First-principles data

organosilicate glass (SiCOH) with CH3/Si = 1 (Si22C22O33H66 model), one CO2 molecule by PBE0-D3(BJ) on r2SCAN+rVV10 geometries (remark: not checked against measurements; the glass is a bond-switching model; in some cells a lower path may be missing, or one of the path's saddles is unconfirmed, so the barrier may be too low, or the gas only turns or shifts at the saddle) -> barrier to permeation (highest point of the easiest path through the glass, relative to the free gas, median over 5 cells) 0.10 eV, barrier to diffusion (highest point of the easiest path through the glass, relative to the lowest site, median over 5 cells) 0.44 eV
a-BN with sp² hybridization, one Ne atom, at one cell's bottleneck, in a ring of 9 B and 9 N atoms, centred 2.17 Å from the nearest atom of the undisturbed glass, closest contact Ne to N 2.36 Å by PBE0-D3(BJ) on r2SCAN+rVV10 geometries (remark: not checked against measurements; the glass is a bond-switching model) -> barrier to permeation (highest point of the easiest path through the glass, relative to the free gas) 0.57 eV
a-SiBCN (8 at.% H, Si28B24N54C8H10 supercell), one Ne atom by r2SCAN+rVV10 (remark: not checked against measurements; the glass is a bond-switching model; in some cells the top is approximate, as no saddle converged) -> barrier to permeation (highest point of the easiest path through the glass, relative to the free gas, median over 5 cells) 0.39 eV, barrier to permeation with zero-point energy (highest point of the easiest path through the glass, relative to the free gas, median over 5 cells) 0.42 eV, barrier to diffusion (highest point of the easiest path through the glass, relative to the lowest site, median over 5 cells) 0.56 eV, barrier to diffusion with zero-point energy (highest point of the easiest path through the glass, relative to the lowest site, median over 5 cells) 0.57 eV
amorphous Si36O75H6 cell representing SiO2 with one OH per six silicon atoms, one CO2 molecule, at one cell's bottleneck, centred 2.14 Å from the nearest atom of the undisturbed glass, closest contact O to H 1.83 Å by rev-vdW-DF2 on r2SCAN+rVV10 geometries (remark: not checked against measurements; the glass is a bond-switching model; a lower path may be missing) -> barrier to permeation (highest point of the easiest path through the glass, relative to the free gas) 0.42 eV, barrier to diffusion (highest point of the easiest path through the glass, relative to the lowest site) 0.93 eV
organosilicate glass (SiCOH) with two methyl groups to three Si (modelled as Si27C18O45H54), one H2 molecule by r2SCAN on r2SCAN+rVV10 geometries (remark: not checked against measurements; the glass is a bond-switching model; in some cells the top is approximate, as no saddle converged) -> barrier to permeation (highest point of the easiest path through the glass, relative to the free gas, median over 5 cells) 0.14 eV, barrier to diffusion (highest point of the easiest path through the glass, relative to the lowest site, median over 5 cells) 0.16 eV
H-free amorphous silicon oxycarbide with 9 at.% C (Si42C10O64 model), one Xe atom, at one cell's bottleneck, in a ring of 12 Si, 1 C and 11 O atoms, centred 2.75 Å from the nearest atom of the undisturbed glass, closest contact Xe to O 2.95 Å by r2SCAN+rVV10 (remark: not checked against measurements; the glass is a bond-switching model; the top is approximate, as no saddle converged) -> barrier to permeation (highest point of the easiest path through the glass, relative to the free gas) 0.33 eV, barrier to diffusion (highest point of the easiest path through the glass, relative to the lowest site) 0.72 eV, zero-point correction to the barrier to permeation 0.01 eV
hydrogenated amorphous silicon (a-Si:H) containing 10% hydrogen (H12Si108 supercell), one N2 molecule, at one cell's bottleneck, in a ring of 11 Si atoms, centred 1.28 Å from the nearest atom of the undisturbed glass, closest contact N to H 2.22 Å by r2SCAN+rVV10 (remark: not checked against measurements; a learned potential made the glass; for the intact gas, which may also react with the glass; the gas is partly an ion, which semilocal DFT favours) -> barrier to permeation (highest point of the easiest path through the glass, relative to the free gas) 2.55 eV, barrier to diffusion (highest point of the easiest path through the glass, relative to the lowest site) 2.12 eV, zero-point correction to the barrier to permeation 0.05 eV
hydrogenated amorphous carbon (a-C:H, 36 at.% H, C96H54 cell), one triplet O2 molecule, at one cell's bottleneck, in a ring of 17 C atoms, centred 1.63 Å from the nearest atom of the undisturbed glass, closest contact O to H 1.96 Å by rev-vdW-DF2 on r2SCAN+rVV10 geometries (remark: not checked against measurements; the glass is a bond-switching model; the search can miss sites where the gas takes an electron or reacts; a lower path may be missing) -> barrier to permeation (highest point of the easiest path through the glass, relative to the free gas) 1.33 eV, barrier to diffusion (highest point of the easiest path through the glass, relative to the lowest site) 1.56 eV
BPSG dielectric containing three boron and two phosphorus atoms per 14 silicon atoms (represented by Si28B6P4O75), one H2O molecule, at one cell's bottleneck, in a ring of 8 Si, 2 B, 1 P and 11 O atoms, centred 2.04 Å from the nearest atom of the undisturbed glass, closest contact H to O 1.58 Å by r2SCAN on r2SCAN+rVV10 geometries (remark: not checked against measurements; the glass is a bond-switching model; a lower path may be missing) -> barrier to permeation (highest point of the easiest path through the glass, relative to the free gas) 0.36 eV, barrier to diffusion (highest point of the easiest path through the glass, relative to the lowest site) 0.84 eV
densified amorphous SiO2, one Ar atom, at one cell's bottleneck, in a ring of 9 Si and 9 O atoms, centred 1.99 Å from the nearest atom of the undisturbed glass, closest contact Ar to O 2.54 Å by PBE0-D3(BJ) on r2SCAN+rVV10 geometries (remark: not checked against measurements; the glass is a bond-switching model) -> barrier to permeation (highest point of the easiest path through the glass, relative to the free gas) 2.29 eV, barrier to diffusion (highest point of the easiest path through the glass, relative to the lowest site) 2.16 eV
methylated silica glass (SiCOH) with three Si atoms per methyl group (simulation cell Si30C10O55H30), one CH4 molecule, at one cell's bottleneck, centred 1.16 Å from the nearest atom of the undisturbed glass, closest contact H to H 2.15 Å by PBE0-D3(BJ) on r2SCAN+rVV10 geometries (remark: not checked against measurements; the glass is a bond-switching model) -> barrier to permeation (highest point of the easiest path through the glass, relative to the free gas) 0.67 eV, barrier to diffusion (highest point of the easiest path through the glass, relative to the lowest site) 0.99 eV
non-crystalline SiCN hydrogenated to 39 at.% H (cell formula Si36N22C28H54), one CH4 molecule, at one cell's bottleneck, in a ring of 13 Si, 10 C and 3 N atoms, centred 1.67 Å from the nearest atom of the undisturbed glass, closest contact H to H 1.75 Å by rev-vdW-DF2 on r2SCAN+rVV10 geometries (remark: not checked against measurements; the glass is a bond-switching model) -> barrier to permeation (highest point of the easiest path through the glass, relative to the free gas) 0.90 eV, barrier to diffusion (highest point of the easiest path through the glass, relative to the lowest site) 1.18 eV
amorphous Nb2O5, one Ne atom, at one cell's bottleneck, in a ring of 5 Nb and 5 O atoms, centred 2.02 Å from the nearest atom of the undisturbed glass, closest contact Ne to O 2.32 Å by rev-vdW-DF2 on r2SCAN+rVV10 geometries (remark: not checked against measurements; a learned potential made the glass; the top is approximate, as no saddle converged) -> barrier to permeation (highest point of the easiest path through the glass, relative to the free gas) 1.22 eV, barrier to diffusion (highest point of the easiest path through the glass, relative to the lowest site) 1.20 eV
amorphous Si4O5N2, one CH4 molecule by rev-vdW-DF2 on r2SCAN+rVV10 geometries (remark: not checked against measurements; a learned potential made the glass) -> barrier to permeation (highest point of the easiest path through the glass, relative to the free gas, median over 5 cells) 2.79 eV, barrier to diffusion (highest point of the easiest path through the glass, relative to the lowest site, median over 5 cells) 2.77 eV
borosilicate glass with four B to 15 Si (modelled as Si30B8O72), one H2 molecule, at one cell's bottleneck, in a ring of 7 Si, 3 B and 10 O atoms, centred 2.49 Å from the nearest atom of the undisturbed glass, closest contact H to O 2.40 Å by r2SCAN on r2SCAN+rVV10 geometries (remark: not checked against measurements; the glass is a bond-switching model; one of the path's saddles is unconfirmed, so the barrier may be too low) -> barrier to permeation (highest point of the easiest path through the glass, relative to the free gas) 0.17 eV, barrier to diffusion (highest point of the easiest path through the glass, relative to the lowest site) 0.22 eV
Si32P4O74 model of phosphosilicate glass with one phosphorus atom per eight silicon atoms, one HF molecule by r2SCAN on r2SCAN+rVV10 geometries (remark: not checked against measurements; the glass is a bond-switching model; in some cells a lower path may be missing) -> barrier to permeation (highest point of the easiest path through the glass, relative to the free gas, median over 5 cells) 0.07 eV, barrier to diffusion (highest point of the easiest path through the glass, relative to the lowest site, median over 5 cells) 0.71 eV
7 at.% F-doped silica glass (SiOF) modeled as Si36F8O68, one Xe atom, at one cell's bottleneck, in a ring of 11 Si and 11 O atoms, centred 2.09 Å from the nearest atom of the undisturbed glass, closest contact Xe to O 2.99 Å by r2SCAN+rVV10 (remark: not checked against measurements; the glass is a bond-switching model) -> barrier to permeation (highest point of the easiest path through the glass, relative to the free gas) 1.42 eV, barrier to diffusion (highest point of the easiest path through the glass, relative to the lowest site) 1.66 eV, zero-point correction to the barrier to permeation 0.01 eV
a-SiC:H (42 at.% H, Si40C44H60), one He atom, at one cell's bottleneck, in a ring of 9 Si and 9 C atoms, centred 1.66 Å from the nearest atom of the undisturbed glass, closest contact He to H 1.94 Å by r2SCAN+rVV10 (remark: not checked against measurements; the glass is a bond-switching model) -> barrier to permeation (highest point of the easiest path through the glass, relative to the free gas) 0.58 eV, barrier to diffusion (highest point of the easiest path through the glass, relative to the lowest site) 0.62 eV, zero-point correction to the barrier to permeation 0.05 eV
Si44N62H26 supercell representing amorphous SiN:H with 20 at% H, one He atom, at one cell's bottleneck, in a ring of 6 Si and 6 N atoms, centred 1.3 Å from the nearest atom of the undisturbed glass, closest contact He to H 1.67 Å by rev-vdW-DF2 on r2SCAN+rVV10 geometries (remark: not checked against measurements; the glass is a bond-switching model) -> barrier to permeation (highest point of the easiest path through the glass, relative to the free gas) 1.19 eV, barrier to diffusion (highest point of the easiest path through the glass, relative to the lowest site) 1.25 eV
amorphous Al2O3, one He atom by r2SCAN on r2SCAN+rVV10 geometries (remark: not checked against measurements; a learned potential made the glass) -> barrier to permeation (highest point of the easiest path through the glass, relative to the free gas, median over 5 cells) 1.60 eV, barrier to diffusion (highest point of the easiest path through the glass, relative to the lowest site, median over 5 cells) 1.39 eV
amorphous-phase Al3O3N, one Ar atom, at one cell's bottleneck, in a ring of 5 Al, 1 N and 4 O atoms, centred 0.71 Å from the nearest atom of the undisturbed glass, closest contact Ar to Al 2.36 Å by r2SCAN on r2SCAN+rVV10 geometries (remark: not checked against measurements; a learned potential made the glass; bonds of the glass change; one of the path's saddles is unconfirmed, so the barrier may be too low) -> barrier to permeation (highest point of the easiest path through the glass, relative to the free gas) 5.65 eV, barrier to diffusion (highest point of the easiest path through the glass, relative to the lowest site) 3.40 eV
amorphous-phase AlN, one H2 molecule by rev-vdW-DF2 on r2SCAN+rVV10 geometries (remark: not checked against measurements; a learned potential made the glass; for the intact gas, which may also react with the glass; may be too low, as a cell with no path isn't counted) -> barrier to permeation (highest point of the easiest path through the glass, relative to the free gas, median over 4 cells) 4.11 eV, barrier to diffusion (highest point of the easiest path through the glass, relative to the lowest site, median over 4 cells) 3.69 eV
amorphous-phase Si2N2O, one Ar atom, at one cell's bottleneck, in a ring of 6 Si, 5 N and 1 O atoms, centred 1.56 Å from the nearest atom of the undisturbed glass, closest contact Ar to O 2.23 Å by r2SCAN on r2SCAN+rVV10 geometries (remark: not checked against measurements; a learned potential made the glass) -> barrier to permeation (highest point of the easiest path through the glass, relative to the free gas) 6.45 eV
carbon-bridged OSG (SiCOH) with bridging CH2:O = 1:3 (model Si32C16O48H32), one NO molecule, at one cell's bottleneck, in a ring of 7 Si and 7 O atoms, centred 2.4 Å from the nearest atom of the undisturbed glass, closest contact N to O 2.57 Å by r2SCAN on r2SCAN+rVV10 geometries (remark: not checked against measurements; the glass is a bond-switching model; the search can miss sites where the gas takes an electron or reacts) -> barrier to permeation (highest point of the easiest path through the glass, relative to the free gas) 0.44 eV, barrier to diffusion (highest point of the easiest path through the glass, relative to the lowest site) 0.54 eV